Calculated properties

* interstitial H atom in the vicinity of the a-ZrO2/a-Al2O3 interface, within amorphous ZrO2, 1.9 Å off interface 2, attached to 1 O in charge state q = +1, to 2 Zr in charge state q = -1: DFT (r2SCAN) (remark: one site in one model; shallow levels aren't counted) stable charge with the Fermi level at the VBM of amorphous ZrO2 1 e, stable charge with the Fermi level at the CBM of amorphous ZrO2 -1 e
* P solute at the Ir(111)∥BLG coincidence-lattice interface, a single solute atom per 0.83 nm², 13:16 in-plane cell ratio, misoriented by 13.9°, graphene strained -0.5%/-0.5%: RPBE+D4 (remark: the same calculation in r2SCAN missed its lab check; an idealized interface, with no sites tried inside the graphene; its dispersion energy is unsure; its electronic state is unsure) Rice-Wang change in the work of separation per solute atom (negative if embrittling) (solute on the Ir fracture surface) -1.22 eV
* α-cristobalite SiO2(101), θ(F) = 4.9 nm⁻², ligand transfer F* + Al(C2H5)3 → C2H5* + AlF(C2H5)2, which hands C2H5 to a top Si atom (originally bonded to 3 O and 1 F), 1.63 nm² surface cell: r²SCAN+rVV10 (remark: not checked against measurements) adsorption energy before reaction (negative if bound) -0.68 eV, reaction energy (from the separated reactants to the separated products) -0.84 eV, reaction energy (from the separated reactants to the adsorbed products, before desorption) -1.44 eV, desorption energy of the gaseous product 0.61 eV
* fluorinated monoclinic HfO2(-111), with 18.3 F per nm², surface Hf atom (bonded to 5 F and 2 O, and to N of the adsorbate; 1.1 Å below the adsorbate-free surface's top heavy atom) beside intact adsorbed Zr(NMe2)4, coverage 0.76 per nm²: r²SCAN+rVV10 (remark: the surface is metastable, as it has a lower form; a bond of the surface opens) shortest bond length Hf-F 2.01 Å, longest bond length Hf-F 2.23 Å, shortest bond length Hf-O 2.14 Å, longest bond length Hf-O 2.64 Å, bond length Hf-N (to the adsorbate) 2.19 Å